First-principles data

## V on Ta's site in amorphous Cu50Ta50, mean over sites
RPBE on r²SCAN geometries results
remark: the same calculation in r2SCAN missed its lab check; a learned potential made the glass; only 2 sites gave a value; sites were chosen for an easy hop of the host's atom
vacancy-mechanism activation energy referenced to Ta self-diffusion, ΔEm − Eb with Eb positive for attraction: 0.24 eV